At the RPBE on r²SCAN+rVV10 geometries level, a ferroelectric Pca2_1 ZrO₂(001) film sandwiched between W(110) electrodes under short-circuit conditions (8 cation planes thick, bcc W strained to fit the film, abrupt single-domain model, polarization counted from cubic fluorite, with 1/2 F added for each outermost cation at its top interface, polarized toward the top interface) (remark: not checked against measurements) shows a shift of the top interface's electron barrier from the stoichiometric interface's of -0.17 eV.
At the PBEsol on r²SCAN+rVV10 geometries level, a shorted capacitor of polar (Pca21) Hf0.5Zr0.5O2 (111) between Ru(0001) electrodes (6 cation planes thick, ordered alloy, hcp Ru strained to fit the film, abrupt single-domain model, polarization counted from cubic fluorite, with Ge in place of all the outermost cations at its top interface, polarized away from the top interface) (remark: not checked against measurements) shows a shift of the top interface's electron barrier from the stoichiometric interface's of 0.58 eV.
According to RPBE on r²SCAN+rVV10 geometries, a wurtzite-phase Al₀.₆₇Sc₀.₃₃N(0001) layer between two platinum (111) contacts held at the same potential (8 cation planes thick, ordered alloy with zigzag chains of the rarer cation, fcc Pt strained to fit the film, abrupt single-domain model, with Hf in place of all the outermost cations at its top interface, polarized toward the top interface) (remark: not checked against measurements) has a shift of the top interface's electron barrier from the stoichiometric interface's of -1.15 eV.
According to PBEsol on r²SCAN+rVV10 geometries, a ferroelectric Pca2_1 Hf₀.₅Zr₀.₅O₂(001) film sandwiched between Ti-terminated TiN(111) electrodes under short-circuit conditions (thickness 8 cation planes, ordered alloy, rock-salt TiN strained to the film's in-plane lattice, abrupt single-domain, P relative to the cubic fluorite reference, top interface reduced by 1/2 O per outermost cation, P oriented toward the top interface) (remark: not checked against measurements; the film became distorted at an interface; the reference film became distorted at an interface) has a shift of the top interface's electron barrier from the stoichiometric interface's of 0.03 eV.
According to r²SCAN+rVV10, a ferroelectric Pca2_1 HfO₂(001) film sandwiched between Ti-terminated TiN(111) electrodes under short-circuit conditions (8 cation planes thick, rock-salt TiN strained to fit the film, abrupt single-domain model, polarization counted from cubic fluorite, with 1/2 O added and 1/2 H added for each outermost cation at its top interface, polarized toward the top interface) (remark: not checked against measurements) has a shift of the top interface's electron barrier from the stoichiometric interface's of -0.13 eV.
According to r²SCAN+rVV10, FE Hf₀.₅Zr₀.₅O₂(111) (Pca2_1) between (111)-oriented platinum plates with no voltage across them (6 cation planes thick, ordered alloy, fcc Pt strained to fit the film, abrupt single-domain model, polarization counted from cubic fluorite, with 1/2 O removed and 1/2 N added for each outermost cation at its top interface, polarized toward the top interface) (remark: not checked against measurements; an electrode reconstructed; an electrode reconstructed in the reference capacitor) has a shift of the top interface's electron barrier from the stoichiometric interface's of -0.23 eV.
At the r²SCAN+rVV10 level, FE Hf₀.₅Zr₀.₅O₂(111) (Pca2_1) between (111)-oriented rhodium plates with no voltage across them (6 cation planes thick, ordered alloy, fcc Rh strained to fit the film, abrupt single-domain model, polarization counted from cubic fluorite, with 1/2 O added and 1/2 H added for each outermost cation at its top interface, polarized toward the top interface) (remark: not checked against measurements) shows a shift of the top interface's electron barrier from the stoichiometric interface's of 0.39 eV.
At the RPBE on r²SCAN+rVV10 geometries level, a ferroelectric Pca2_1 Hf₀.₅Zr₀.₅O₂(001) film sandwiched between W(110) electrodes under short-circuit conditions (8 cation planes thick, ordered alloy, bcc W strained to fit the film, abrupt single-domain model, polarization counted from cubic fluorite, with 1/2 O removed and 1/2 F added for each outermost cation at its top interface, polarized toward the top interface) (remark: not checked against measurements) shows a shift of the top interface's electron barrier from the stoichiometric interface's of -0.12 eV.
According to PBEsol on r²SCAN+rVV10 geometries, a shorted capacitor of wurtzite AlN (0001) between Ru(0001) electrodes (8 cation planes thick, hcp Ru strained to fit the film, abrupt single-domain model, with 1/3 N removed for each outermost cation at its top interface, polarized away from the top interface) (remark: not checked against measurements; sensitive to the k-mesh in the reference capacitor) has a shift of the top interface's electron barrier from the stoichiometric interface's of -0.61 eV.
According to LDA on r²SCAN+rVV10 geometries, a ferroelectric Pca2_1 ZrO₂(001) film sandwiched between Mo(110) electrodes under short-circuit conditions (8 cation planes thick, bcc Mo strained to fit the film, abrupt single-domain model, polarization counted from cubic fluorite, with 1/2 O removed and 1/2 N added for each outermost cation at its top interface, polarized away from the top interface) (remark: not checked against measurements) has a shift of the top interface's electron barrier from the stoichiometric interface's of -0.12 eV.
According to RPBE on r²SCAN+rVV10 geometries, a ferroelectric Pca2_1 Hf₀.₅Zr₀.₅O₂(001) film sandwiched between Mo(110) electrodes under short-circuit conditions (8 cation planes thick, ordered alloy, bcc Mo strained to fit the film, abrupt single-domain model, polarization counted from cubic fluorite, with V in place of all the outermost cations and 1/2 O added for each outermost cation at its top interface, polarized toward the top interface) (remark: not checked against measurements; sensitive to spin) has a shift of the top interface's electron barrier from the stoichiometric interface's of 0.76 eV.
According to r²SCAN+rVV10, a short-circuited thin-film capacitor of (001)-oriented P4mm PbTiO₃ contacted by the RuO₂ planes of two SrRuO₃(001) electrodes (N = 17 cation planes, PbO-ended film, epitaxially strained cubic perovskite SrRuO₃ electrodes, abrupt interfaces, one polar domain, 100% Ca on the outermost cation sites at the top interface, P down (away from the top interface)) (remark: not checked against measurements; sensitive to spin; a band edge is near the Fermi level in r2SCAN+rVV10, so carriers may spill into the film; a band edge is near the Fermi level in r2SCAN+rVV10, so carriers may spill into the film in the reference capacitor) has a shift of the top interface's electron barrier from the stoichiometric interface's of 0.18 eV.
At the PBEsol on r²SCAN+rVV10 geometries level, a ferroelectric Pca2_1 Hf₀.₅Zr₀.₅O₂(001) film sandwiched between Ta-terminated TaN(111) electrodes under short-circuit conditions (cation-ordered alloy, 8 cation planes thick, rocksalt TaN coherently strained to the film, sharp interfaces, no domain walls, P with respect to cubic fluorite, nitrogen excess of 1/2 per outermost cation at the upper interface, P away from that interface) (remark: not checked against measurements; an electrode reconstructed; an electrode reconstructed in the reference capacitor) shows a shift of the top interface's electron barrier from the stoichiometric interface's of 0.03 eV.
At the RPBE on r²SCAN+rVV10 geometries level, (0001)-oriented wurtzite Al₀.₆₇Sc₀.₃₃N between short-circuited titanium-terminated TiN(111) electrodes (8 cation planes thick, ordered alloy with zigzag chains of the rarer cation, rock-salt TiN strained to fit the film, single domain, with Ga in place of all the outermost cations at its top interface, polarized away from the top interface) (remark: not checked against measurements; the electrode is strained by up to 5.6%; an interface reacted; carriers spilled into the film in r2SCAN+rVV10, so barriers and fields reflect a pinned band edge, not the interface) shows a shift of the top interface's electron barrier from the stoichiometric interface's of -1.37 eV.
According to TASK on r²SCAN+rVV10 geometries, a shorted capacitor of wurtzite AlN (0001) between Pt(111) electrodes (8 cation planes thick, fcc Pt strained to fit the film, abrupt single-domain model, with 1/3 N removed for each outermost cation at its top interface, polarized away from the top interface) (remark: not checked against measurements; an electrode reconstructed; an electrode reconstructed in the reference capacitor) has a shift of the top interface's electron barrier from the stoichiometric interface's of -0.68 eV.